Simulation summary

We ran BEEF-vdW on a neutral Sc vacancy in CaScCu2Ge2 (P-3m1) (24-atom cell) and found that its density of states within about 0.4 eV of the Fermi energy is 0.374 states/eV per atom. We ran DFT (PBEsol) on Ti12Zr6O (R-3m) and found that its V/N is 17.8 Å³ per atom.